Computed values

We ran r2SCAN+D3(BJ) on trigonal gallium aluminum antimonide (Ga2AlSb3) (P31m, No. 157) (remark: doubtful: it includes the strain energy of another functional's geometry) and found that its enthalpy of formation is -0.20 eV/atom.

When trigonal TiZr3S5Se3 (P3m1, No. 156) is calculated with optPBE-vdW, the enthalpy of formation is -1.53 eV/atom.

When monoclinic manganese chromium aluminum boride (Mn3CrAl2B4) (Cm, No. 8) is calculated with LDA (remark: doubtful: it includes the strain energy of another functional's geometry), the enthalpy of formation is -0.51 eV/atom.

When Nb6CN2 (P-31m) is calculated with LDA, the enthalpy of formation is -1.10 eV/atom.

We ran LDA on monoclinic scandium bismuth oxide (ScBiO4) (C2/c, No. 15) (remark: doubtful: it includes the strain energy of another functional's geometry) and found that its enthalpy of formation is -2.30 eV/atom.

We ran r2SCAN on Li4Sn2Se3STe2 (P1) and found that its enthalpy of formation is -0.89 eV/atom.

We ran RPA@r2SCAN on tetragonal ordered Sr0.5Ca0.5O (I4_1/amd, No. 141) and found that its enthalpy of formation is -3.11 eV/atom.

When cubic rhodium silicide (RhSi2) (Fm-3m, No. 225) is calculated with PBEsol, the enthalpy of formation is -0.57 eV/atom.

We ran MS0 on Zr3MoS4Se2Te2 (P1) (remark: doubtful: it includes the strain energy of another functional's geometry) and found that its enthalpy of formation is -1.06 eV/atom.

We ran SevenNet-0+D3(BJ) (machine-learned potential) on BaCaSe2O6 (R-3) and found that its enthalpy of formation is -1.98 eV/atom.

When cubic TiNbCr4 intermetallic (F-43m, No. 216) is calculated with PBEsol, the enthalpy of formation is -0.10 eV/atom.

We ran optB88-vdW on Sc3AuGa2 (P4/mmm) (remark: doubtful: it includes the strain energy of another functional's geometry) and found that its enthalpy of formation is -0.70 eV/atom.

We ran PBEsol on cubic cadmium yttrium carbide (CdY3C) (Pm-3m, No. 221) and found that its enthalpy of formation is -0.36 eV/atom.

We ran PBEsol on orthorhombic lead tin sulfide (Pb3SnS4) (Amm2, No. 38) and found that its enthalpy of formation is -0.53 eV/atom.

We ran r2SCAN+D3(BJ) on trigonal LaSnSbSe6 (P312, No. 149) (remark: doubtful: it includes the strain energy of another functional's geometry) and found that its enthalpy of formation is -0.70 eV/atom.

We ran vdW-DF-cx on YScAu4 (C2/m) and found that its enthalpy of formation is -0.87 eV/atom.

We ran rev-vdW-DF2 on NbS2F2 (P-1) and found that its enthalpy of formation is -1.94 eV/atom.

When monoclinic HfZr2BC (C2/c, No. 15) is calculated with HSE06, the enthalpy of formation is -0.66 eV/atom.

We ran MS2 on orthorhombic sodium tin bromide (Na2SnBr4) (Cmmm, No. 65) (remark: doubtful: it includes the strain energy of another functional's geometry) and found that its enthalpy of formation is -1.34 eV/atom.

When orthorhombic Pb3HgS3Te (Pmm2, No. 25) is calculated with r2SCAN, the enthalpy of formation is -0.47 eV/atom.

We ran TM on tetragonal NbRuIr2 intermetallic (P4/mmm, No. 123) and found that its enthalpy of formation is -0.50 eV/atom.

When La7Al (Fm-3m) is calculated with r2SCAN, the enthalpy of formation is -0.06 eV/atom.

We ran HSE06 on Sn4SSe2Te (Pmm2) and found that its enthalpy of formation is -0.33 eV/atom.

When InBiS4 (P2/c) is calculated with rSCAN (remark: doubtful: it includes the strain energy of another functional's geometry), the enthalpy of formation is -0.29 eV/atom.